Formula  Symmetry  Method  Remark  Formation enthalpy [eV atom⁻¹]
Y3Sc3PtSi2  P-62m  LDA  doubtful: it includes the strain energy of another functional's geometry  -0.78